compound; case; method; remark; log10 of the uptake selectivity for Cu(111) over SiOCH (ratio of rates) at 250 °C; log10 of the uptake selectivity for Cu(111) over SiOCH (ratio of rates) at 350 °C
bare Cu(111) versus methylated amorphous SiO2 (a model of SiOCH), with 2.8 Si-CH3 and 1.4 OH per nm²; "initial uptake of bis(ethylcyclopentadienyl)ruthenium after the inhibitor (dimethylamino)dimethyl(3,3,3-trifluoropropyl)silane (100 Pa; a full layer wherever it stays), precursor partial pressure 10 Pa"; transition-state theory on r²SCAN+rVV10 (no better than guessing on published processes); "this method missed its lab check on sticking probabilities; first steps on ideal surfaces, not a film's selectivity; one patch of a glass that a learned potential made; the slab may have a lower form; this approach missed its lab check on selectivity; uptake on Cu(111) may be too high; uptake on SiOCH may be too high"; 20.8; 17.1